Calculated properties

When NiPdSi2 [P21] (at 4 GPa) is calculated with PBEsol, the longest distance from Ni to its first shell of neighbours is 2.775 Å and the change in volume is -2.098 %.

When Sn2Ni5Ag [Pm] is calculated with LDA, the density is 10.25 g/cm³, the mean distance to the nearest neighbour is 2.555 Å, the lattice constant a is 4.599 Å, the lattice constant b is 4.250 Å, the lattice constant c is 5.294 Å and the β of the conventional cell is 90.01 °.

We ran PET-OMat-S (machine-learned potential) on CsCrP2Se7 [C2] (at 1.5 GPa) and found that its volume is 28 Å³/atom.

We ran PBE on ordered GaAs0.25Sb0.75 [Amm2] and found that its volume is 28 Å³/atom.